First-principles data

Compound & Symmetry & System & Theory & Remark & Result \\
\hline
Ba2LaNbO6 & C2/m & +2% uniaxial deformation along [100], cell otherwise fixed & PBEsol & - & computed minimum direct energy gap 3.213 eV \\
Ni5Al & Cmmm & under uniaxial strain of -1.5% in the [001] direction & EAM (force field) & - & frequency of the lowest Γ-point optical mode (negative values denote imaginary frequencies) 189.8 cm^-1 \\
CaInFeF6 & P312 & - & PBEsol & - & magnetic moment per atom 0.6 μB per atom \\
Cd2ZnTe3 & P3m1 & -0.5% biaxial strain parallel to (0001) & AM05 & - & computed minimum direct energy gap 0.693 eV \\
ZrTi2MoGe2 & P4mm & - & AM05 & - & computed VBM–CBM gap 0.0 eV \\
Heusler NbCo2Al & Fm-3m & +3% shear strain between [001] and [110] & r2SCAN & without LO-TO splitting & highest-frequency Γ mode without LO–TO splitting 338 cm^-1 \\
B2AsSb & R3m & - & PET-MAD-S 1.6 (machine-learned potential) & - & orientation-averaged phonon thermal conductivity at room temperature 254.0 W/(m K); 300 K lattice thermal conductivity (LTC) transverse to the c axis 301.6 W/(m K); κ_L,c(300 K) 158.8 W/(m K); isotopically pure lattice thermal conductivity κ_pure at room temperature, averaged over x, y and z 312.7 W/(m K) \\
CsSrGaCl6 & P312 & - & PBEsol & - & average electron effective mass 0.85 m_0 \\
LaPt2Al2B & P4/mmm & - & RPA@r2SCAN & - & formation enthalpy -0.7 eV per atom \\
ScIr2Ga & Fm-3m & +1% biaxial strain in the (110) plane & r2SCAN & - & density ρ 13.65 g/cc; avg. NN distance r_NN 2.684 Å; shortest center-to-vertex distance in the Ir coordination polyhedron 2.683 Å; longest Ir bond length in the first coordination shell 2.721 Å; strain perpendicular to the (110) plane -0.781 % \\
Sc2AlTl & Fm-3m & - & HSE06 & - & cell volume per atom 21 Å³/atom \\
elpasolite Cs2NaLuF6 & - & - & HISS+SOC & - & computed VBM–CBM gap 9.8 eV \\
Al3GaSi2O10 & Pnn2 & - & r2SCAN & - & avg. distance from Ga to its 5 NNs 1.962 Å \\
B4 MgSe & - & under uniaxial strain of +1.5% in the [1-100] direction & PET-OMat-S+D3(BJ) (machine-learned potential) & - & cell volume per atom 26 Å³/atom \\
In2Ga2AsSb3 & Cm & at 3 GPa & SG4 & - & computed VBM–CBM gap 0.0 eV \\
1T-NbTe2 & P-3m1 & at 0.5 GPa & r2SCAN+D3(BJ) & - & electronic DOS in a window of about ±0.2 eV centered on the Fermi energy 0.623 states/eV per atom; average electron speed at the Fermi level 4.608 10⁵ m/s \\
YTaAl & P4/nmm & - & WC & - & electronic DOS in a window of about ±0.2 eV centered on the Fermi energy 0.793 states/eV per atom \\
Na2CdF6 & Fm-3m & - & PET-MAD-S 1.6 (machine-learned potential) & - & formation enthalpy -1.9 eV per atom \\
MoMnFeAl & P4mm & - & SevenNet-0 (machine-learned potential) & - & formation enthalpy -0.2 eV per atom \\
HgZn4SSe4 & I-4m2 & - & r2SCAN+rVV10 & - & formation enthalpy -0.7 eV per atom \\
Cd3HgZn2Se6 & P3m1 & - & Stillinger-Weber (force field) & - & bulk elastic modulus 57 GPa \\
HfZr2C2 & R-3m & - & r2SCAN & - & density ρ 8.292 g/cc; avg. NN distance r_NN 2.285 Å; a 3.319 Å; c lattice constant 24.25 Å; average of the 3 shortest interatomic distances from the Zr site 2.268 Å \\
Zn2TeS & Pmc21 & - & r2SCAN & - & cell volume per atom 24 Å³/atom \\
SrYZn & P4/nmm & - & MACE-MPA-0 (machine-learned potential) & - & cell volume per atom 33 Å³/atom \\
CdZn5S5Se & P3m1 & - & HSE06 & - & cell volume per atom 21 Å³/atom \\
ZrTi2SSe5 & P3m1 & - & LDA & - & computed VBM–CBM gap 0.0 eV \\
FeCo2PtN & P4/mmm & - & SevenNet-0 (machine-learned potential) & - & cell volume per atom 11 Å³/atom \\
NbMoSi & Ima2 & - & HSE06 & - & computed VBM–CBM gap 0.0 eV \\
MgScAg4 & F-43m & - & PBEsol & - & electronic DOS in a window of about ±0.4 eV centered on the Fermi energy 0.552 states/eV per atom; VRH shear modulus G 37.07 GPa; aggregate Young's modulus Y (VRH) 98.43 GPa; elastic stiffness c11 130.1 GPa; elastic stiffness c12 77.85 GPa; elastic stiffness c44 46.86 GPa \\
MgV2S4O2 & Cm & - & PET-OMAD-S (machine-learned potential) & - & cell volume per atom 19 Å³/atom \\
RbAgF6 & R-3m & at 1.5 GPa & PBEsol & without LO-TO splitting & highest-frequency Γ mode without LO–TO splitting 625 cm^-1 \\
Ga2NAs & P-4m2 & - & r2SCAN & - & a 3.632 Å; c lattice constant 9.887 Å; density ρ 5.816 g/cc; avg. NN distance r_NN 2.165 Å; shortest center-to-vertex distance in the Ga coordination polyhedron 2.030 Å; longest Ga bond length in the first coordination shell 2.364 Å \\